DFT results

LiTlO₂ (I4₁/amd) was studied in r2SCAN, where its K/μ equals 2.21, its longitudinal sound velocity equals 4.04 km s⁻¹, its S-wave velocity VS equals 2.15 km s⁻¹, its Debye velocity equals 2.40 km s⁻¹, its Debye temp. equals 312 K and its minimum lattice thermal conductivity equals 0.89 W/mK.
Within r2SCAN, ZrReSi₂ (Pbam) is found to have a N_4d(EF) of Zr in states/(eV·Zr atom) of 0.64, a N_5d(EF) of Re in states/(eV·Re atom) of 0.93 and a N_3p(EF) of Si in states/(eV·Si atom) of 0.15.
TiNiIr (P6₃/mmc) was studied in r2SCAN, where its volume per atom equals 13 Å³/atom.
Within r2SCAN, ZnPtSbO₆ (P3̄1c) is found to have an average Bader charge of Zn of 1.46 e, an average Bader charge of Pt of 1.78 e, an average Bader charge of Sb of 3.01 e and an average Bader charge of O of -1.04 e.